Simulation summary

crystal & case & method & remark & result \\
\hline
aqueous cleavage of the Si-Si bond of Si(OH)-Si at a corner of a ten-atom silicon cage capped with H, as on a (111) face (a cluster model of silicon), by HF2⁻ with NH4⁺ & 3 further explicit waters, etchant at 1 mol/L, its parts already together, associative path & ωB97M-V/C-PCM//B3LYP-D4 & this method missed its lab check & ΔG(separated reactants → reactant complex) at 25 °C 19.2 kJ/mol; G(TS1) − G(separated reactants) for Si–F formation at 25 °C 57.4 kJ/mol; ΔG(INT1, adduct) at 25 °C relative to separated reactants 46.5 kJ/mol; G(INT2) − G(separated reactants) at 25 °C (bond broken, new group on the center) 61.3 kJ/mol; G(TS3, 2 H transfers) − ΣG(isolated reactants) at 25 °C 77.6 kJ/mol; product-complex free energy at 25 °C, referenced to the free reactants -54.0 kJ/mol \\
aqueous cleavage of the Ge-O bond of GeH2(GeH3)-OH (a cluster model of germanium) by water & 3 further explicit waters, in pure water, associative path & ωB97M-V/SMD//B3LYP-D4 & this method missed its lab check & ΔG(separated reactants → reactant complex) at 25 °C 15.1 kJ/mol; free energy of the adduct intermediate relative to the isolated reactants at 25 °C 101.8 kJ/mol; product-complex free energy at 25 °C, referenced to the free reactants 17.4 kJ/mol \\
the aqueous cleavage of the Si-H bond of Si(SiH3)F2-H (a cluster model of silicon) by water (helped by NH3) & 3 further explicit waters, etchant at 1 mol/L, associative path & DLPNO-CCSD(T)/CBS//B3LYP-D4 plus ωB97M-V/SMD solvation & this method missed its lab check & ΔG(separated reactants → reactant complex) at 25 °C 29.6 kJ/mol; Gibbs free energy of the first transition state (Si-O bond formation and 2 H transfers) relative to the separated reactants at 25 °C 39.3 kJ/mol; free energy of the adduct intermediate relative to the isolated reactants at 25 °C -9.1 kJ/mol; ΔG_TS2 (Si-H breaking + H transfer, T = 25 °C, relative to the free reactants) 52.3 kJ/mol; product-complex free energy at 25 °C, referenced to the free reactants -93.2 kJ/mol \\
Si(CH3)(OH)2–OSiH3 + HF (aqueous Si–O cleavage, low-k organosilicate cluster model) & 4 further explicit waters, etchant at 1 mol/L, associative path & ωB97M-V/SMD//B3LYP-D4 & this method missed its lab check & ΔG(separated reactants → reactant complex) at 25 °C 19.4 kJ/mol; G(TS1) − G(separated reactants) for Si–F formation at 25 °C 66.7 kJ/mol; ΔG(INT1, adduct) at 25 °C relative to separated reactants 56.4 kJ/mol; relative Gibbs energy of the adduct INT2 (25 °C, separated reactants as zero) 47.8 kJ/mol; product-complex free energy at 25 °C, referenced to the free reactants 11.0 kJ/mol \\
H3PO4-assisted hydrolysis of the Si–N bond of Si(NH2)2-NH in the Si(NH2)2NH(SiH2NH) ring (a silicon nitride cluster model) in aqueous solution & 3 further explicit waters, etchant at 1 mol/L, associative path & LC-ωPBE-D3(BJ)/SMD//B3LYP-D4 & this method missed its lab check & ΔG(separated reactants → reactant complex) at 25 °C -10.2 kJ/mol; G(TS1) − G(separated reactants) for Si–O formation at 25 °C 2.1 kJ/mol; ΔG(INT1, adduct) at 25 °C relative to separated reactants -10.7 kJ/mol; relative Gibbs energy of the adduct INT2 (25 °C, separated reactants as zero) -40.0 kJ/mol; free energy of the H-transfer transition state TS3 relative to the isolated reactants at 25 °C -39.2 kJ/mol; Gibbs free energy change for forming the third intermediate (adduct) from the isolated reactants at 25 °C -61.4 kJ/mol \\
aqueous cleavage of the Si-O bond of SiH(SiH3)2-OH (a cluster model of silicon) by water (helped by H3PO4) & 3 further explicit waters, etchant at 1 mol/L, associative path & ωB97M-V/SMD//B3LYP-D4 & this method missed its lab check & ΔG(separated reactants → reactant complex) at 25 °C 13.0 kJ/mol; Gibbs free energy of the first transition state (Si-O bond formation and H transfer) relative to the separated reactants at 25 °C 60.6 kJ/mol; free energy of the adduct intermediate relative to the isolated reactants at 25 °C 60.4 kJ/mol; product-complex free energy at 25 °C, referenced to the free reactants 20.9 kJ/mol \\
the aqueous cleavage of the Si-Si bond of SiF3-SiH2OH (a cluster model of silicon) by water & 3 further explicit waters, in pure water, associative path & ωB97M-V/C-PCM//B3LYP-D4 & this method missed its lab check & ΔG(separated reactants → reactant complex) at 25 °C 14.2 kJ/mol; Gibbs free energy of the first transition state (Si-O bond formation and H transfer) relative to the separated reactants at 25 °C 46.8 kJ/mol; ΔG(INT1, adduct) at 25 °C relative to separated reactants 18.3 kJ/mol; ΔG(TS2, Si–Si cleavage) vs. separated reactants at 25 °C 88.2 kJ/mol; G(INT2) − G(separated reactants) at 25 °C (bond broken, new group on the center) 67.3 kJ/mol; G(TS3, 2 H transfers) − ΣG(isolated reactants) at 25 °C 88.1 kJ/mol \\
oxidation by aqueous HO2⁻ of the Si–H bond in silicon modeled as a Si(SiH3)3–H cluster & no further explicit waters, etchant at 1 mol/L, multistep oxidation & LC-ωPBE-D3(BJ)/SMD//B3LYP-D4 & this method missed its lab check; with so few waters the separated reactants lie too high, so the etchant seems too reactive & ΔG(separated reactants → reactant complex) at 25 °C 26.6 kJ/mol; free energy of the adduct intermediate relative to the isolated reactants at 25 °C 5.1 kJ/mol; Gibbs energy at 25 °C of the 2nd TS (forming bond H–O, breaking bonds Si–H and O–O) minus that of the separated reactants 94.0 kJ/mol; product-complex free energy at 25 °C, referenced to the free reactants -416.7 kJ/mol \\
Si–H bond breaking in the silicon cluster model Si(SiH3)(OH)2–H by the F⁻ anion and NH4⁺ cation in aqueous solution & 3 further explicit waters, etchant at 1 mol/L, its parts already together, associative path & ωB97M-V/SMD//B3LYP-D4 & this method missed its lab check & ΔG(separated reactants → reactant complex) at 25 °C 14.1 kJ/mol; G(TS1) − G(separated reactants) for Si–F formation at 25 °C 31.2 kJ/mol; free energy of the adduct intermediate relative to the isolated reactants at 25 °C 22.8 kJ/mol; ΔG_TS2 (Si-H breaking + H transfer, T = 25 °C, relative to the free reactants) 64.1 kJ/mol; product-complex free energy at 25 °C, referenced to the free reactants -64.8 kJ/mol \\
reaction of Si(OH)3-OH with water, assisted by HF, that cleaves its Si-O bond in aqueous solution & 3 further explicit waters, etchant at 1 mol/L, associative path & ωB97M-V/C-PCM//B3LYP-D4 & this method missed its lab check & ΔG(separated reactants → reactant complex) at 25 °C 19.2 kJ/mol; G(TS1) − G(separated reactants) for Si–O formation at 25 °C 64.8 kJ/mol; ΔG(INT1, adduct) at 25 °C relative to separated reactants 65.2 kJ/mol; relative Gibbs energy of the adduct INT2 (25 °C, separated reactants as zero) 85.7 kJ/mol; Gibbs free energy change for forming the third intermediate (adduct) from the isolated reactants at 25 °C 64.8 kJ/mol; product-complex free energy at 25 °C, referenced to the free reactants 22.0 kJ/mol \\
the aqueous cleavage of the Si-N bond of Si(NH2)3-NHBH2 (a cluster model of SiBN) by water (helped by H3PO4) & 3 further explicit waters, etchant at 1 mol/L, associative path & ωB97M-V/C-PCM//B3LYP-D4 & this method missed its lab check & ΔG(separated reactants → reactant complex) at 25 °C -2.1 kJ/mol; G(TS1) − G(separated reactants) for Si–O formation at 25 °C 24.2 kJ/mol; ΔG(INT1, adduct) at 25 °C relative to separated reactants -0.7 kJ/mol; G_rel of the 2nd TS (2 H transfers, T = 25 °C, zero at isolated reactants) -2.5 kJ/mol; relative Gibbs energy of the adduct INT2 (25 °C, separated reactants as zero) -48.3 kJ/mol; Gibbs free energy change for forming the third intermediate (adduct) from the isolated reactants at 25 °C -22.6 kJ/mol \\
reaction of H2SO5 with SiF2-Si in aqueous solution (Si-Si bond oxidation, (100)-like edge of a Si10 cage cluster capped with H) & 3 further explicit waters, etchant at 1 mol/L, its parts already together, multistep oxidation & ωB97M-V/SMD//B3LYP-D4 & this method missed its lab check & ΔG(separated reactants → reactant complex) at 25 °C 31.2 kJ/mol; Gibbs free energy of the first transition state (Si-O bond formation and H transfer) relative to the separated reactants at 25 °C 71.5 kJ/mol; free energy of the adduct intermediate relative to the isolated reactants at 25 °C 63.0 kJ/mol; ΔG‡ of TS2 for Si–O formation with Si–Si cleavage, O–O cleavage and H transfer at 25 °C, measured from the separated reactants 82.0 kJ/mol; product-complex free energy at 25 °C, referenced to the free reactants -502.7 kJ/mol \\